First-principles data

Compound; Symmetry; System; Functional; Result
TiSn3S6Te2; P3m1; ε_[11-20] = -1.5%, uniaxial; rVV10; "density of states within about 0.4 eV of the Fermi level 0.339 states/eV per atom; energy relative to the unstrained cell 1.278 meV/atom; uniaxial stress, positive in tension -1.173 GPa"
ordered Cd0.25Hg0.25Zn0.5Te; I-4; -; HSE06; "density 6.193 g/cm³; mean distance to the nearest neighbour 2.710 Å; lattice constant a 6.363 Å; lattice constant c 12.64 Å; mean distance from the Te site to its 4 nearest neighbours 2.752 Å"
In2Ga3P3Te3; Pmm2; -; PBEsol; volume 26 Å³/atom
ordered AlP0.5Sb0.5; P3m1; ε_[11-20] = -3%, uniaxial; PET-OMat-S (machine-learned potential); volume 25 Å³/atom
Ba2Nb2O7; C2/m; -; r2SCAN; "shortest distance from O to its first shell of neighbours 1.828 Å; longest distance from O to its first shell of neighbours 1.935 Å"
W3Pt6CoCu2; Cmmm; -; HISS; volume 14 Å³/atom
CaLaIr; I4mm; on the lattice of CaLaNi; r2SCAN; "resistivity from phonons at 300 K (in the basal plane) 23.41 μΩ cm; resistivity from phonons at 300 K (along c) 75.74 μΩ cm; electron-phonon coupling constant λ 0.250; electrons' mean free path at 300 K 13.47 nm"
ordered Zn0.5Hg0.5O; C2/c; -4.5% equibiaxial strain in (001); r2SCAN; volume 13 Å³/atom
TiRh2Cu; P4/mmm; -; PBEsol+SOC; "density of states within about 0.2 eV of the Fermi level 0.932 states/eV per atom; mean Fermi velocity 2.653 10⁵ m/s"
KAcPH; P4/nmm; -; PBEsol; "elastic constant C13 33.60 GPa; elastic constant C33 71.18 GPa; elastic constant C44 24.81 GPa; Poisson's ratio (Hill average) 0.285; longitudinal speed of sound in a polycrystal 3.768 km/s; transverse speed of sound in a polycrystal 2.065 km/s"
Ru4Al3Ge; P4/mmm; at the lattice parameters of Fe4Al3Ge; PET-OMat-S (machine-learned potential); lowest optical phonon at the zone centre (negative if imaginary) 109.2 cm⁻¹
NaBa2AgBr6; R3; -; PET-OMat-S (machine-learned potential); bulk modulus 16 GPa
LiCdInSe3; Cm; -1.2% equibiaxial strain in (001); PBEsol; lowest optical phonon at the zone centre (negative if imaginary) 41.97 cm⁻¹
MnPtNi4; P2/m; -; HSE06; calculated band gap 0.0 eV
Ta5Mo; Cmmm; -; r2SCAN; volume 18 Å³/atom
LaLu3O6; Pmn21; +1% equibiaxial strain in (100); r2SCANh; calculated smallest direct gap 3.803 eV